{"compound": "Cl2ILi3", "space_group": "I4/mmm", "system": "(110)-oriented surface, film thickness 13.7 Å", "method": "r2SCAN", "ionization potential (IP) [eV]": 6.52}
{"compound": "niobium mononitride", "space_group": "I41md", "system": "(110)-oriented surface, film thickness 6.1 Å", "method": "r2SCAN", "ionization potential (IP) [eV]": 2.93}
{"compound": "In2N3Y", "space_group": "Immm", "system": "(010)-oriented surface, film thickness 9.7 Å", "method": "r2SCAN", "ionization potential (IP) [eV]": 4.15}
{"compound": "CdCl2-type nickel diiodide", "space_group": "R-3m", "system": "atomically thin sheet, 2-layer", "method": "PBEsol", "remark": "not the ground state", "ionization potential (IP) [eV]": 5.12}
{"compound": "InS2Se2Ta", "space_group": "Pm", "system": "atomically thin sheet, 3-layer", "method": "HSE06", "remark": "doubtful", "ionization potential (IP) [eV]": 6.02}
{"compound": "zirconium germanate", "space_group": "I-4m2", "system": "(100)-oriented surface, film thickness 5.8 Å", "method": "HSEsol", "ionization potential (IP) [eV]": 7.61}
{"compound": "AsGa3InPSb2", "space_group": "Cm", "system": "(010)-oriented surface, film thickness 6.3 Å", "method": "LDA", "ionization potential (IP) [eV]": 4.98}
{"compound": "Sn2GeSe6", "space_group": "C2/m", "system": "sheet, 2 layers", "method": "PBE+D3(BJ)", "ionization potential (IP) [eV]": 5.76}
{"compound": "CrAsS4", "system": "sheet", "method": "HSE06", "remark": "not the ground state", "ionization potential (IP) [eV]": 6.81}
{"compound": "Si3Sn", "space_group": "R3m", "system": "(11-20)-oriented surface, H-capped slab of thickness 6.1 Å", "method": "HSE06", "ionization potential (IP) [eV]": 5.25}
{"compound": "ClIK2", "space_group": "R-3m", "system": "(11-20)-oriented surface, film thickness 11.4 Å", "method": "PBEsol+D3(BJ)", "ionization potential (IP) [eV]": 5.35}
{"compound": "rock-salt sodium fluoride", "system": "(110)-oriented surface, film thickness 11.3 Å", "method": "RPBE", "ionization potential (IP) [eV]": 5.80}
{"compound": "Al2CaSi2", "space_group": "P-3m1", "system": "(11-20)-oriented surface, film thickness 8.3 Å", "method": "PBEsol", "ionization potential (IP) [eV]": 3.91}
{"compound": "wurtzite aluminum nitride", "system": "(10-10)-oriented surface, film thickness 10.8 Å", "method": "LAK", "ionization potential (IP) [eV]": 5.88, "observed": "AlN (P63mc): ionisation energy 9.5 eV (air-exposed epitaxial film, unchanged after sputter and anneal, synchrotron ARUPS)"}
{"compound": "CCsNS", "space_group": "Pnma", "system": "(100)-oriented surface, film thickness 11.9 Å", "method": "r2SCAN", "ionization potential (IP) [eV]": 5.77}
{"compound": "Cd3Hg2S3Se2", "space_group": "R3m", "system": "(11-20)-oriented surface, film thickness 8.6 Å", "method": "r²SCAN+D3(BJ)-ATM", "ionization potential (IP) [eV]": 5.90}